DFT results

PET-OMAD-S (machine-learned potential) gives a neutral vacancy on the Mo sublattice (V_Mo) in AlBMo MAB phase in Cmcm (30-atom cell, from the pure elements) a defect formation enthalpy ΔH_f of 2.5 eV.

LAK predicts that a neutral vacancy on the Zr sublattice (V_Zr) in anatase-type O2Zr in I41/amd (30-atom cell, O-rich) (remark: doubtful: it includes the strain energy of another functional's geometry) has a defect formation enthalpy ΔH_f of 7.2 eV.

DFT (PBEsol) predicts that a neutral N vacancy (3-fold site) in NaSi2N3 in Cm (36-atom cell, from the pure elements) (remark: doubtful: it relaxed to a cell whose proportions differ from the given one's by over 8%) has a defect formation enthalpy ΔH_f of 5.7 eV.

DFT (PBEsol) gives a neutral F interstitial (F_i) in AsF6Li in R-3 (32-atom cell, from the pure elements) a defect formation enthalpy ΔH_f of 1.5 eV.

rev-vdW-DF2 predicts that a neutral Se-on-Te antisite in WTiSe2Te2 in P-6m2 (24-atom cell, from the pure elements) has a defect formation enthalpy ΔH_f of -0.9 eV.

DFT (PBE) predicts that a neutral Bi-on-Sb antisite in Y4Bi3Sb in Pm-3m (32-atom cell, from the pure elements) has a defect formation enthalpy ΔH_f of 0.5 eV.

DFT (PBE) predicts that neutral interstitial H (H_i) in B20 CoSi (32-atom cell, Si-rich) (remark: doubtful: it includes the strain energy of another functional's geometry) has a defect formation enthalpy ΔH_f of 1.1 eV.

revTPSS gives a neutral vacancy on the Ti sublattice (V_Ti) in ordered Hf0.5Ti0.5N in P4/mmm (32-atom cell, from the pure elements) (remark: doubtful: it includes the strain energy of another functional's geometry) a defect formation enthalpy ΔH_f of 2.9 eV.